Relaxed structures from a DFT study of C on Si's site next to N on C's site in SiC (F-43m); 3C polytype

They can include metastable forms, forms that only their symmetry keeps from distorting, and reference structures, such as a clean host or a free molecule. Many lattices were held, and may come from another functional. Learned potentials proposed many of the starting structures, and made any amorphous part.

A supercell with the defect (108 C, 1 N and 107 Si atoms, net moment 1 μB), relaxed in HSE06:
216
Lattice="0 13.0701 0 -13.0701 0 0 0 0 13.0701" pbc="T T T"
Si -8.722 0.005 0.006
Si -2.129 2.111 0.012
Si -6.535 2.176 0.001
Si -13.064 4.348 0.006
Si -4.339 4.335 0.001
Si -8.705 4.364 0.006
Si -10.893 6.535 0.001
Si -6.532 6.538 -0.001
Si -8.735 8.731 0.001
Si -10.959 10.941 0.012
Si -10.885 2.184 0.066
C -1.008 12.062 0.894
C -7.626 1.092 1.092
C -3.268 1.081 1.081
C -1.053 3.231 1.091
C -9.78 3.289 1.104
C -5.441 3.263 1.089
C -11.978 5.444 1.092
C -3.255 5.431 1.087
C -7.616 5.454 1.092
C -9.807 7.628 1.089
C -5.442 7.627 1.087
C -1.09 7.622 1.085
C -11.989 9.802 1.081
C -7.638 9.815 1.087
C -3.263 9.807 1.076
C -9.839 12.017 1.09
C -5.448 11.98 1.085
N -11.818 1.252 1.253
Si -2.129 0.012 2.111
Si -13.058 10.941 2.111
Si -6.535 0.001 2.176
Si -10.885 0.066 2.185
Si -13.004 2.185 2.186
Si -8.7 2.191 2.191
Si -4.352 2.174 2.174
Si -2.161 4.338 2.176
Si -10.879 4.37 2.191
Si -6.526 4.36 2.179
Si -8.71 6.544 2.179
Si -4.348 6.533 2.174
Si 0.001 6.535 2.176
Si -10.896 8.718 2.174
Si -6.537 8.721 2.174
Si -2.174 8.721 2.165
Si -8.732 10.909 2.176
Si -4.349 10.896 2.165
C -1.053 1.09 3.231
C -1.082 9.84 3.224
C -11.98 12.017 3.231
C -3.23 11.988 3.224
C -9.78 1.104 3.29
C -5.441 1.089 3.263
C -11.966 3.29 3.29
C -7.611 3.276 3.276
C -3.26 3.261 3.261
C -5.437 5.448 3.267
C -1.084 5.442 3.264
C -9.794 5.459 3.276
C -11.981 7.629 3.263
C -7.621 7.632 3.267
C -3.26 7.629 3.26
C -9.809 9.81 3.261
C -5.441 9.809 3.26
C -7.628 11.985 3.264
Si -13.064 0.005 4.348
Si -4.339 0.001 4.335
Si -2.161 2.176 4.338
Si -2.175 6.535 4.349
Si -4.354 8.716 4.348
Si 0.001 8.731 4.335
Si -10.894 10.909 4.338
Si -6.535 10.895 4.349
Si -2.169 10.901 4.336
Si -8.705 0.006 4.365
Si -10.879 2.191 4.37
Si -6.526 2.179 4.36
Si -13.064 4.365 4.365
Si -8.706 4.363 4.364
Si -4.349 4.354 4.354
Si -10.891 6.544 4.36
Si -6.531 6.539 4.356
Si -8.716 8.721 4.354
C -11.978 1.092 5.444
C -3.255 1.087 5.432
C -5.437 3.267 5.448
C -1.084 3.264 5.442
C -3.262 5.444 5.444
C -9.803 7.632 5.448
C -5.442 7.627 5.443
C -1.086 7.631 5.433
C -11.982 9.815 5.431
C -7.626 9.808 5.444
C -3.262 9.808 5.432
C -9.805 11.985 5.442
C -5.439 11.983 5.433
C -1.085 11.985 5.435
C -7.616 1.092 5.454
C -9.794 3.276 5.459
C -11.978 5.454 5.454
C -7.619 5.451 5.451
Si -10.893 0.001 6.535
Si -6.532 -0.001 6.538
Si -8.71 2.179 6.544
Si -4.348 2.174 6.533
Si 0.001 2.176 6.535
Si -2.175 4.349 6.535
Si -10.891 4.36 6.544
Si -6.531 4.356 6.539
Si -8.714 6.539 6.539
Si -4.356 6.532 6.533
Si -0.001 6.538 6.538
Si -10.896 8.721 6.533
Si -6.537 8.714 6.533
Si -2.179 8.712 6.525
Si -8.72 10.895 6.535
Si -4.358 10.891 6.525
Si -0.002 10.894 6.529
Si -2.176 13.068 6.529
C -9.807 1.089 7.628
C -5.443 1.087 7.627
C -1.09 1.085 7.622
C -11.981 3.263 7.628
C -7.622 3.267 7.632
C -3.26 3.26 7.629
C -9.803 5.448 7.632
C -5.442 5.443 7.627
C -1.086 5.433 7.631
C -11.983 7.627 7.627
C -7.627 7.627 7.627
C -3.266 7.62 7.62
C -9.81 9.809 7.629
C -5.45 9.803 7.62
C -1.092 9.799 7.614
C -11.984 11.98 7.621
C -7.637 11.983 7.631
C -3.271 11.978 7.614
Si -8.735 0 8.731
Si -10.896 2.174 8.718
Si -6.537 2.174 8.722
Si -2.174 2.165 8.721
Si -4.354 4.348 8.716
Si 0.001 4.335 8.731
Si -8.716 4.354 8.721
Si -10.896 6.533 8.722
Si -6.537 6.532 8.714
Si -2.179 6.525 8.712
Si -8.722 8.716 8.716
Si -4.363 8.706 8.707
Si -0.009 8.711 8.711
Si -10.905 10.896 8.72
Si -6.545 10.891 8.712
Si -2.189 10.88 8.696
Si -4.359 13.061 8.711
Si -0.007 13.062 8.707
C -11.989 1.081 9.801
C -7.638 1.087 9.815
C -3.263 1.076 9.807
C -1.082 3.224 9.84
C -9.809 3.261 9.81
C -5.441 3.26 9.809
C -11.983 5.431 9.815
C -7.626 5.444 9.808
C -3.262 5.432 9.808
C -9.81 7.629 9.809
C -5.45 7.62 9.803
C -1.092 7.614 9.799
C -11.994 9.807 9.807
C -7.638 9.808 9.808
C -3.276 9.794 9.794
C -9.846 11.988 9.84
C -5.456 11.978 9.799
C -1.105 11.964 9.78
Si -10.958 0.011 10.94
Si -13.058 2.111 10.94
Si -8.732 2.175 10.909
Si -4.349 2.165 10.896
Si -10.894 4.337 10.909
Si -6.535 4.349 10.895
Si -2.169 4.336 10.901
Si -8.721 6.535 10.895
Si -4.358 6.525 10.891
Si -0.002 6.528 10.894
Si -10.905 8.72 10.896
Si -6.545 8.712 10.891
Si -2.189 8.696 10.881
Si -8.734 10.901 10.901
Si -4.373 10.88 10.881
Si -0.043 10.882 10.882
Si -2.188 13.027 10.882
Si -6.541 13.068 10.894
C -9.839 1.09 12.017
C -5.448 1.085 11.98
C -11.98 3.231 12.017
C -3.23 3.224 11.988
C -7.628 3.264 11.986
C -9.806 5.442 11.986
C -5.438 5.433 11.983
C -1.085 5.435 11.985
C -11.984 7.622 11.98
C -7.637 7.631 11.983
C -3.271 7.614 11.978
C -9.846 9.84 11.988
C -5.456 9.799 11.978
C -1.105 9.78 11.965
C -7.635 11.985 11.985
C -3.29 11.965 11.965
C -1.009 0.894 12.061
C -12.176 12.061 12.061
C -0.317 12.753 12.752
Si -2.187 10.883 13.027
Si -2.176 6.528 13.068
Si -4.358 8.712 13.061
Si -0.007 8.707 13.062
Si -6.541 10.894 13.068
Si -4.363 13.062 13.063
